DFT results

ωB97M-V//ωB97X-D3(BJ) gives the gas-phase dissociation SnF4(NH3)⁺ (in loosely held pieces) → SnF3(NH3)⁺ + F (remark: not checked against measurements) a ΔE of dissociation at 0 K of 1.80 eV.
HSE06 on r²SCAN geometries gives an O atom (bonded to 1 In and 2 Ga; 1.66 Å from the defect) at interstitial H (charge +1; as a hydroxyl; nearest metals Zn at 2.3 Å, Zn at 2.4 Å, Ga at 2.5 Å, Ga at 2.8 Å and In at 3.2 Å) in InGaZnO₄ quenched into the amorphous state at 270 K ps⁻¹ (remark: such values missed their lab check; a learned potential made the glass) a nuclear quadrupole coupling constant C_Q of ¹⁷O of 5.30 MHz.
PBEsol ΔSCF on r²SCAN+rVV10 geometries gives a Cl atom (bonded to Ta; accepting an H bond from N; one of 4 alike) of intact adsorbed TaCl5 on β-Si3N4(0001) with 6.0 NH2 and 6.0 NH per nm² (coverage 0.67 per nm²) (remark: not checked against measurements; a bond of the surface opens) a Cl 2p3/2 XPS peak shift on the binding-energy scale (zero at Cl bonded to Ta in gas-phase TaCl₅, with its heavy neighbor 2.27 Å away) of -4.19 eV.
DFT-HSE06 predicts that the Mo_C defect in cubic C (space group Fd3̄m, #227) has a lowest value of q among the stable charge states of -1 e.
r²SCAN+rVV10 gives hexamethyldisilazane adsorbed on bare W(110) slab (supercell area of 1.13 nm²) a d(N_ads–W_surf), shortest of 2.59 angstrom, a d(C_ads–W_surf), shortest of 2.65 angstrom, a maximum fractional increase in the molecule's Si-N bond length upon adsorption of 4 % and a net Bader charge on the adsorbed molecule of -0.12 e.
ωB97X-D3(BJ) predicts that the homogeneous gas reaction in which WOF₄ and Al(CH₃)₃ swap ligands to yield WO(CH₃)F₃ and Al(CH₃)₂F has a reacting W-F bond length in reactant 1 of 1.85 angstrom, a Mayer bond index for the W-F bond that reacts in the first reactant of 1.02, a Hirshfeld charge q_W in reactant 1 of 1.01 e, a length of the reacting Al–C bond in the second reactant of 1.96 angstrom, a Mayer's bond order for the reacting aluminum-carbon bond in the second-listed reactant of 1.05 and a Hirshfeld charge on Al in the second reactant of 0.59 e.
DFT (LDA) predicts that Ca-doped polar orthorhombic HfO₂ (Pca2₁) with Ca on 3.12% of cation sites and charge-compensating vacancies on 1.56% of O sites (on a (001) polar-phase template at +1% epitaxial strain, in its own energetically favored orientation, one Hf₃₁CaO₆₃ quasirandom configuration) (remark: not checked against measurements) has a smallest of the three pseudocubic lattice parameters of 4.955 angstrom, a bpc (apc ≤ bpc ≤ cpc) of 5.030 angstrom and a length of the longest pseudocubic cell edge of 5.237 angstrom.
rev-vdW-DF2 gives the acetylacetonate detachment step Al(C5H7O2)I* → AlI* + C5H7O2* on IrAl(110) (Al/Ir-terminated) (acac: acetylacetonate) (remark: this method missed its lab check; DFT didn't follow the whole path) a forward activation barrier from the adsorbed reactant of 1.41 eV.
r²SCAN+rVV10 gives a substrate-free HfO₂ film 4 cation layers thick, cut parallel to the (1̄01) plane of the monoclinic P21/c crystal (no adsorbates) (remark: this method missed its lab check; the film left that phase as it relaxed, and what it became depends on the search) a Δd_1,2/d_bulk (cation layers counted from the surface, average of both surfaces) of -9.8 % and a Δd_2,3/d_bulk (cation layers counted from the surface, average of both surfaces) of -16.3 %.
optB88-vdW on rev-vdW-DF2 geometries gives an ordered monolayer of the phosphonic acid C2H7O3P (R-PO(OH)2 → RPO3H* + ½ H2, R = ethyl) on bare Cu(111) (remark: this kind of calculation missed its lab check) a most stable coverage by energy per molecule (among 3.64, 4.55 and 5.21) of 4.55 molecules/nm².
r²SCAN+rVV10 predicts that one Al atom on unsupported 1H-MoS₂ monolayer at 6% biaxial tensile strain with a closest pair of S vacancies split between the two faces (relaxed adsorption geometry) has a Bader charge of Al of 1.16 e, a Hirshfeld moment on Al of 0.09 Bohr magnetons, a spin moment of the whole cell (N↑ − N↓) of 1 Bohr magnetons and a minimum Al–Mo distance of 2.49 angstrom.
DFT-PBEsol predicts that polar orthorhombic (Pca21) ZrO2 with Ti on 12.5% of the cation sites ((111) film at -2% biaxial strain, one quasi-random Zr28Ti4O64 cell, single domain, axis 1 the long one and 3 along the polarization as counted from fluorite) (remark: not checked against measurements) has a piezoelectric coefficient e33 of -2.22 C/m2, a piezoelectric coefficient e31 of -1.87 C/m2, a piezoelectric coefficient e32 of -2.33 C/m2, a piezoelectric coefficient e15 of -0.33 C/m2 and a piezoelectric coefficient e24 of 0.93 C/m2.